r2SCAN meta-GGA run on Ba₂Au₆Ga (P3̄m1) finished: 5p-projected electron count per Ba site in the occupied bands = 6.0, barium 5p band centre (filled states only, Fermi level at zero) = -13.45 eV, 5d-projected electron count per Au site in the occupied bands = 9.8, gold 5d band centre (filled states only, Fermi level at zero) = -4.19 eV, 4s-projected electron count per Ga site in the occupied bands = 1.5, gallium 4s band centre (filled states only, Fermi level at zero) = -6.30 eV
r2SCAN+rVV10 run on CaYbBr₄ (Cmmm) finished: 5d-projected electron count per Yb site in the occupied bands = 1.0, band center ε_5d − E_VBM of occupied Yb states = -5.60 eV, 4f-projected electron count per Yb site in the occupied bands = 14, band center ε_4f − E_VBM of occupied Yb states = -0.06 eV, 4p-projected electron count per Br site in the occupied bands = 5.5, band center ε_4p − E_VBM of occupied Br states = -5.30 eV
r2SCAN meta-GGA run on ScCoIr₂B (P4/mmm) finished: 3d-projected electron count per Sc site in the occupied bands = 1.8, scandium 3d band centre (filled states only, Fermi level at zero) = -2.98 eV, 3d-projected electron count per Co site in the occupied bands = 7.8, cobalt 3d band centre (filled states only, Fermi level at zero) = -2.46 eV, 5d-projected electron count per Ir site in the occupied bands = 8.0, iridium 5d band centre (filled states only, Fermi level at zero) = -3.55 eV
r2SCAN meta-GGA run on V₅CrGa₂ (I4/mmm) finished: 4p-projected electron count per Ga site in the occupied bands = 2.6, gallium 4p band centre (filled states only, Fermi level at zero) = -3.33 eV
r2SCAN meta-GGA run on LuPd₂Ge (Pnma) finished: 5d-projected electron count per Lu site in the occupied bands = 2.0, lutetium 5d band centre (filled states only, Fermi level at zero) = -3.01 eV, 4f-projected electron count per Lu site in the occupied bands = 14, lutetium 4f band centre (filled states only, Fermi level at zero) = -5.30 eV, 4d-projected electron count per Pd site in the occupied bands = 9.3, palladium 4d band centre (filled states only, Fermi level at zero) = -3.61 eV
r2SCAN+rVV10 run on Ag₄SbTe₄ (C2/m) finished: 4d-projected electron count per Ag site in the occupied bands = 9.9, silver 4d band centre (filled states only, Fermi level at zero) = -4.16 eV, 5s-projected electron count per Sb site in the occupied bands = 1.9, antimony 5s band centre (filled states only, Fermi level at zero) = -8.91 eV, 5p-projected electron count per Sb site in the occupied bands = 2.7, 5s-projected electron count per Te site in the occupied bands = 1.9
r2SCAN meta-GGA run on SrPt2Zn2 (I4/mmm) finished: 5d-projected electron count per Pt site in the occupied bands = 9.4, platinum 5d band centre (filled states only, Fermi level at zero) = -3.14 eV, 3d-projected electron count per Zn site in the occupied bands = 10, zinc 3d band centre (filled states only, Fermi level at zero) = -7.29 eV
r2SCAN meta-GGA run on La₂Pd₄Ge₃Sb (P4̄m2) finished: 4s-projected electron count per Ge site in the occupied bands = 1.4, germanium 4s band centre (filled states only, Fermi level at zero) = -8.69 eV, 4p-projected electron count per Ge site in the occupied bands = 2.8, germanium 4p band centre (filled states only, Fermi level at zero) = -3.07 eV, 5s-projected electron count per Sb site in the occupied bands = 1.5, antimony 5s band centre (filled states only, Fermi level at zero) = -9.98 eV